According to ωB97M-V//r²SCAN+rVV10, the reaction Mo(PhEt)(PhEt·H)* + H2 → Mo(PhEt·H)(H2)* + PhEt (with the co-reactant's H-H bond parted) on amorphous SiO2 with 4.1 OH per nm², carrying the product of O-H* + Mo(PhEt)2 → O-Mo(PhEt)(PhEt·H)* (A = 1.45 nm² per cell) (remark: not checked against measurements; one patch of a glass that a learned potential made; the precursor's own reaction is doubtful; the slab has a lower form) has a ΔE<sub>rxn</sub> (separated reactants → separated products, surface annealed) of 1.64 eV.
According to r²SCAN+rVV10, the etch step Cl2(g) → 2 Cl (each on 3 Mo) (Cl2 breaking its Cl-Cl bond) on Mo (110) surface, no adsorbates (surface area of 1.12 nm² per cell) (remark: not checked against measurements) has a product energy with respect to the separated reactants of -6.58 eV.